First-principles data

The reaction Al* + F* + CH3SH(g) → Al(SCH3)* + HF(g) at a top Al atom (originally bonded to 3 F and 3 O) on fluorinated α-Al2O3(0001), θ(F) = 10.2 nm⁻² (after surface restructuring, in a cell of 1.37 nm²) was studied in rev-vdW-DF2//r2SCAN+rVV10 (remark: not checked against measurements; the surface has many rebuilt forms, and lower ones may exist), where its reaction energy for uptake of the ligand equals -0.02 eV.
Within RPBE//r2SCAN+rVV10, the reaction Sn(HCOO)3* + F* + HCOOH(g) → Sn(HCOO)4* + HF(g) at a top Sn atom (originally bonded to 6 F) on SnF4(001) (1.65 nm² cell) (remark: not checked against measurements; a state may be metastable) is found to have a reaction energy for uptake of the ligand of 0.08 eV.
The reaction Zn* + F* + HCl(g) → ZnCl* + HF(g) at a top Zn atom (originally bonded to 5 F) on (101) surface of ZnF2 (surface area of 1.32 nm² per cell) was studied in ωB97M-V//r2SCAN+rVV10 (remark: not checked against measurements), where its reaction energy for uptake of the ligand equals -0.39 eV.
Within r2SCAN+rVV10, the reaction Hf(PMe3)* + PMe3(g) → Hf(PMe3)2* at a top Hf atom (originally bonded to 6 F; already out on the surface, 6.3 Å from its lattice site) on fluorinated (-111) surface of monoclinic HfO2 with 18.3 F atoms per nm² (after surface restructuring, in a cell of 1.31 nm²) (remark: not checked against measurements; a state may be metastable; the surface has many rebuilt forms, and lower ones may exist; the surface is metastable, as it has a lower form) is found to have a reaction energy for uptake of the ligand of -1.45 eV.
The reaction MgCl2* + CH3CN(g) → MgCl2(CH3CN)* at a top Mg atom (originally bonded to 5 O) on clean MgO(100) slab (surface area of 1.41 nm² per cell) was studied in r2SCAN+rVV10 (remark: not checked against measurements; a state may be metastable), where its reaction energy for uptake of the ligand equals -0.44 eV.
The reaction Al* + F* + HBr(g) → AlBr* + HF(g) at a top Al atom (originally bonded to 5 F) on α-AlF3(11-20) (1.39 nm² cell) was studied in HSE06-D3(BJ)//r2SCAN+rVV10 (remark: not checked against measurements), where its reaction energy for uptake of the ligand equals 0.15 eV.
Within HSE06-D3(BJ)//r2SCAN+rVV10, the reaction Hf(CH3COO)3* + F* + CH3COOH(g) → Hf(CH3COO)4* + HF(g) at a top Hf atom (originally bonded to 6 F) on HfF4(100) (1.52 nm² cell) (remark: not checked against measurements; a state may be metastable) is found to have a reaction energy for uptake of the ligand of 1.04 eV.
The reaction Ga(SCH3)* + F* + CH3SH(g) → Ga(SCH3)2* + HF(g) at a top Ga atom (originally bonded to 5 F) on GaF3(01-12) surface at its five-coordinated site (surface area of 2.01 nm² per cell) was studied in rev-vdW-DF2//r2SCAN+rVV10 (remark: not checked against measurements; a state may be metastable), where its reaction energy for uptake of the ligand equals -0.13 eV.
Within r2SCAN+rVV10, the reaction Cu(py)* + pyridine(g) → Cu(py)2* (py = pyridine) at a top Cu atom (originally bonded to 3 Br) on (110) surface of CuBr (surface area of 1.78 nm² per cell) (remark: not checked against measurements; the whole slab distorted, so it may not be the real surface) is found to have a reaction energy for uptake of the ligand of -0.91 eV.
Within RPBE//r2SCAN+rVV10, the reaction Fe* + Cl* + CH4(g) → Fe(CH3)* + HCl(g) at a top Fe atom (originally bonded to 5 Cl) on (10-14) surface of FeCl2 (surface area of 1.50 nm² per cell) (remark: not checked against measurements; its electronic state is in doubt) is found to have a reaction energy for uptake of the ligand of 2.32 eV.
The reaction Sr* + F* + NH3(g) → Sr(NH2)* + HF(g) at a top Sr atom (originally bonded to 7 F) on (111) surface of SrF2 (surface area of 1.29 nm² per cell) was studied in r2SCAN+rVV10 (remark: not checked against measurements), where its reaction energy for uptake of the ligand equals 2.04 eV.
The reaction Ga* + Cl* + C2H6(g) → Ga(C2H5)* + HCl(g) at a top Ga atom (originally bonded to 3 N and 2 Cl) on GaN(0001):Cl (3 Cl per 4 top Ga) (surface area of 1.05 nm² per cell) was studied in ωB97M-V//r2SCAN+rVV10 (remark: not checked against measurements; the polar slab has an unscreened field), where its reaction energy for uptake of the ligand equals 1.39 eV.
The reaction Zr* + F* + H2(g) → ZrH* + HF(g) at the added Zr atom (originally bonded to 6 F) on β-ZrF4(100) with one additional formula unit of ZrF4 (surface area of 1.54 nm² per cell) was studied in HSE06-D3(BJ)//r2SCAN+rVV10 (remark: not checked against measurements), where its reaction energy for uptake of the ligand equals 2.02 eV.
The reaction YBr* + F* + HBr(g) → YBr2* + HF(g) at a top Y atom (originally bonded to 8 F) on (010) surface of YF3 (surface area of 1.66 nm² per cell) was studied in r2SCAN+rVV10 (remark: not checked against measurements), where its reaction energy for uptake of the ligand equals 0.06 eV.
The reaction Co(CO)* + CO(g) → Co(CO)2* at the added Co atom (originally bonded to 4 Cl) on (10-14) CoCl2 with one additional CoCl2 unit (surface area of 1.49 nm² per cell) was studied in RPBE//r2SCAN+rVV10 (remark: not checked against measurements; its electronic state is in doubt), where its reaction energy for uptake of the ligand equals -0.53 eV.
Within ωB97M-V//r2SCAN+rVV10, the reaction Cu* + Cl* + CH4(g) → Cu(CH3)* + HCl(g) at a top Cu atom (originally bonded to 3 Cl) on CuCl(110) (1.60 nm² cell) (remark: not checked against measurements; the whole slab distorted, so it may not be the real surface) is found to have a reaction energy for uptake of the ligand of 1.85 eV.